| formula | space group | case | functional | remark | result |
|---|---|---|---|---|---|
| breakdown of COOH already adsorbed on Al/Rh-terminated RhAl(110) into CO* and OH* | - | - | rev-vdW-DF2 | the saddle is mainly another motion than the bond's breaking | breaking C-O bond distance at the TS 1.39 Å; magnitude of the imaginary vibrational wavenumber at the saddle point, slab kept rigid 53 cm-1; transition-state net Bader charge of the adsorbate -0.41 e; ZPE correction to the forward barrier -0.04 eV |
| Ba-Hg-In compound Ba₃Hg₁₀In | Immm | r2SCAN-optimized geometry with lattice parameters a < b < c | HSE06 | - | vF (Fermi-surface average) 6.08 ×10⁵ m/s |
| hydrogenated amorphous silicon carbon nitride (SiCN:H) with 21 at.% H (model composition Si₄₆N₃₂C₂₆H₂₈) | - | reaction Si-N + NH3 → Si-NH2 + H-N of one molecule with one Si-N bond, attack at Si bearing 3 N and 1 C, one 1.81 Å bond chosen as representative, leaving N attached to 3 Si with its other bonds 113° and 121° from it | rev-vdW-DF2 on r2SCAN+rVV10 geometries | not checked against measurements; the glass is a bond-switching model; this glass's gap and easiest reactions may be those of defects | pre-reaction complex (PRC) formation energy from the free gas molecule and the empty glass host 0.40 eV |
| 2H-stacked MoSe₂ (P63/mmc) in which phosphorus substitutes for 1.56% of the selenium atoms (impurity density 5.0×10²⁰ cm⁻³) | - | bulk layered host at its undoped r2SCAN+rVV10 lattice constants, regularly spaced neutral dopants, without spin-orbit effects | TASK on r2SCAN+rVV10 geometries | not checked against measurements; the mass is rough, as the band is strongly mixed | doped-to-undoped band velocity ratio at the Fermi surface, corrected for supercell band folding 0.83 |
| alpha-Al₂O₃ | R-3c | copper dopant on an aluminum site (CuAl), off-centre Cu configuration, q = -2, n_def = 1 × 10^20 cm^-3, phonon–electron scattering omitted, directional avg. | PBEsol (partly with r2SCAN force constants) + T-matrix and Boltzmann transport | the same calculation in r2SCAN missed its lab check on dopants that give free carriers; the defect's scattering is probably a little low; may not be converged in the phonon mesh | phonon thermal conductivity kph at 300 K for a Casimir length of 20 nm 10.3 W/(m·K); phonon thermal conductivity kph at 300 K for a Casimir length of 100 nm 15.6 W/(m·K); phonon thermal conductivity kph at 300 K for a Casimir length of 1000 nm 21.9 W/(m·K) |
| a-InGaO (In:Ga = 2:1) | - | H atom (neighbours In at 2.12 Å (which has 6 O); nearest O at 1.87 and 2.76 Å) with the most spin in its sphere at interstitial H (charge 0; as H on metal; nearest metals In at 2.1 Å, Ga at 2.7 Å, In at 2.8 Å, In at 3.2 Å and Ga at 3.2 Å) | r2SCAN | a learned potential made the glass; the structure isn't a minimum in HSE06; this form is never the stable one in HSE06 | ¹H isotropic hyperfine coupling constant 995 MHz; ¹H A-tensor principal value (smallest by absolute value) 990 MHz; intermediate-magnitude principal value of the ¹H hyperfine tensor 995 MHz; ¹H HFCC (largest-magnitude principal component) 1000 MHz |
| the gas-phase reaction SiBr4 + H2O → SiBr3(OH) + HBr | - | - | CCSD(T)//PBE0-D3(BJ) | - | reaction enthalpy at 298 K -23.9 kJ/mol |
| RuF_ads → Ru_ads + F_ads on the (0001) surface of ruthenium | - | - | r2SCAN+rVV10//rev-vdW-DF2 | the same calculation in rev-vdW-DF2 missed its lab check | activation energy (Ea) relative to the adsorbed reactant state 1.07 eV |
| reaction Al(CF₃)₃(g) + e⁻ → Al(CF₃)₂⁻(g) + CF₃(g) | - | - | B2GP-PLYP-D3(BJ)//ωB97X-D3(BJ) | not checked against measurements | thermochemical threshold Eth(0 K) 0.56 eV |
| gaseous Cu(OAc) | - | name: (acetato)copper | binary-encounter-Bethe (BEB) theory on Hartree-Fock orbitals with an ωB97M-V threshold | not checked against measurements; its ionization threshold is unsure; Hartree-Fock's electronic state may differ from DFT's | maximum total electron-impact ionization cross section 10.3 Å²; E(σ_max) for electron-impact ionization 102 eV |
| H segregant at the Ta-terminated Rh(111)/WC-type TaN(0001) coincidence interface | - | optimal segregation site, A = 1.00 nm² per solute, coincidence lattice of 16:13 surface meshes, azimuthal rotation 13.9°, TaN strained by 1.5% and 1.5% | r2SCAN | an idealized interface, with no sites tried inside the TaN | distance from the H solute to the nearest Ta atom 1.89 Å; distance from the H solute to the nearest Rh atom 2.47 Å; distance from the H solute to the nearest N atom 2.60 Å; Bader partial charge of the H impurity atom -0.59 e; Voronoi polyhedral volume of the H solute atom 9.8 Å3 |
| gas-phase reaction Al(CH3)3 + Si(OH)3(Si(OH)3) → Al(Si(OH)3)(CH3)2 + Si(OH)3(CH3) | - | second reactant: a molecular model of an oxygen vacancy, which is an Si-Si bond; surface modeled: silica | ωB97X-D3(BJ) | - | distance between the newly bonded Al and Si atoms in the first product 2.45 Å; Mayer bond order (MBO) of the newly formed Al–Si bond in the first product 0.88; q_Al (Hirshfeld, product 1) 0.51 e; Si–C internuclear separation for the new bond in the second-listed product 1.85 Å; Mayer's bond order for the new silicon-carbon bond in the second-listed product 1.15; Hirshfeld atomic charge of Si in the second reaction product 0.52 e |
| unsupported (001) nanosheet comprising 6 cationic layers of m-Hf₀.₅Zr₀.₅O₂ (P21/c) | - | hafnium planes alternating with zirconium planes, each surface carrying 2 NH in place of 2 O per 27 Å² cell | r2SCAN+rVV10 | not checked against measurements; sensitive to the arrangement of H | mean bond length in cation plane 1 from the higher-E_vac surface 2.064 Å; mean bond length in cation plane 2 from the higher-E_vac surface 2.132 Å; mean bond length in cation plane 3 from the higher-E_vac surface 2.129 Å; mean bond length in cation plane 4 from the higher-E_vac surface 2.131 Å; mean bond length in cation plane 5 from the higher-E_vac surface 2.137 Å; mean bond length in cation plane 6 from the higher-E_vac surface 2.082 Å |
| gaseous OsBr4⁺ | - | cation of: osmium tetrabromide | ωB97M-V//ωB97X-D3(BJ) | - | spin multiplicity of the lowest electronic state 2 |
| adsorbed CH₃C on the Co/Si-terminated (100) surface of CoSi | - | surface cell area 1.17 nm² | rev-vdW-DF2 | the surface itself rearranges | work function at a coverage of 8.5 per nm² 3.61 eV; mean net charge per adsorbate from Bader analysis, coverage 8.5 per nm² -1.25 e; work function at a coverage of 10.2 per nm² 3.56 eV; mean net charge per adsorbate from Bader analysis, coverage 10.2 per nm² -1.44 e |
| Al₂SiO₅ in the amorphous state | - | reaction Si-O + HF → Si-F + H-O of one molecule with one Si-O bond, at one 1.57 Å bond between the attacked Si (bonded to 4 O) and the leaving O (bonded to 1 Si and 1 Al, bond angle 121°), selected for its low transition state | rev-vdW-DF2 on r2SCAN+rVV10 geometries | not checked against measurements; a learned potential made the glass; other bonds change too; the search is unsure in glasses with a metal | pre-reaction complex (PRC) formation energy from the free gas molecule and the empty glass host -0.17 eV |
| NH₃ adlayer on the W(110) surface | - | surface cell area 1.14 nm² | r2SCAN+rVV10//rev-vdW-DF2 | - | mean adsorption energy per adsorbate at 0.9 per nm² (negative values mean binding) -1.33 eV; mean adsorption energy per adsorbate at 3.5 per nm² (negative values mean binding) -1.16 eV; mean adsorption energy per adsorbate at 5.3 per nm² (negative values mean binding) -0.97 eV; mean adsorption energy per adsorbate at 7.0 per nm² (negative values mean binding) -0.83 eV |
| AlF₂ on the (321) surface of molybdenum | - | - | RPBE//rev-vdW-DF2 | the same calculation in rev-vdW-DF2 missed its lab check | formation energy w.r.t. Al(s) + HF(g) + H₂(g) -4.02 eV |
| gaseous MoOCl2⁻ | - | anion of: dichlorooxomolybdenum | ωB97M-V//ωB97X-D3(BJ) | - | spin multiplicity of the lowest electronic state 2 |
| 4H-CSi | P6₃mc | carbon–oxygen defect pair (C_{Si}–Oᵢ), 4H polytype, charge 0, on the Si site with 4 C at 1.88 to 1.89 Å and the C site with 4 Si at 1.88 to 1.90 Å, atom: C with 4 C at 1.56 to 1.70 Å, part of the defect | r2SCAN ΔSCF | such values missed their lab check | C 1s core-level binding energy shift relative to the average over C sites in the perfect crystal 3.12 eV; initial-state C 1s binding-energy shift with respect to the C site average in the pristine crystal 3.19 eV; final-state contribution to the C 1s core-level shift relative to the average over C sites in the perfect crystal -0.07 eV |
| gas-phase CO elimination from Fe(CO)₃(NH₃)⁻ yielding Fe(CO)₂(NH₃)⁻ | - | - | ωB97M-V//ωB97X-D3(BJ) | not checked against measurements; spin-contaminated; a ground state's spin is unsure | fragmentation energy at 0 K 1.61 eV |
| bare Cu(111) as against amorphous SiO₂ with 4.1 × 10¹⁴ OH/cm² | - | initial uptake of HfCl4 after the inhibitor 1,3-dimethylimidazol-2-ylidene (100 Pa; a layer with a one-molecule gap in each cell wherever it stays, which leaves SiO2 with none), under 10 Pa of precursor | transition-state theory on optB88-vdW//r2SCAN+rVV10 (no better than guessing on published processes) | r2SCAN+rVV10 missed its lab check on sticking probabilities; first steps on ideal surfaces, not a film's selectivity; one patch of a glass that a learned potential made; the limits are for a further step that takes 1 s or no time; the slab has a lower form; this approach missed its lab check on selectivity; uptake on Cu(111) is rough; uptake on SiO2 may be too high | lower estimate of log10 of the relative uptake rate, Cu(111) vs. SiO₂, at T = 250 °C -8.8; lower estimate of log10 of the relative uptake rate, Cu(111) vs. SiO₂, at T = 350 °C -9.9; upper bound of log_10(r_Cu(111)/r_SiO₂), r = uptake rate, at 250 °C -0.6; upper bound of log_10(r_Cu(111)/r_SiO₂), r = uptake rate, at 350 °C -1.0 |
| InGaZnO₄ in the amorphous state | - | O atom (bonded to 2 In and 2 Ga at 1.82 to 2.61 Å), pristine structure from quench run 7 | HSE06 on r2SCAN geometries | such values missed their lab check; a learned potential made the glass | ¹⁷O quadrupolar coupling constant C_Q 3.47 MHz |
| β-Ga₂O₃ | C2/m | nitrogen dopant on an oxygen site (NO), O sublattice position coordinated by 3 Ga atoms, mean separation 1.91 Å, total spin magnetization 1 μB (charge state +2), 0 μB (charge state +1), metastable state of the +1 defect | HSE06 | the host also self-traps holes; from an extrapolated curve; such barriers missed their lab check, and real ones can be far lower | height of the crossing point above the initial-state minimum in the configuration coordinate diagram, hole capture at q = +1 0.01 eV |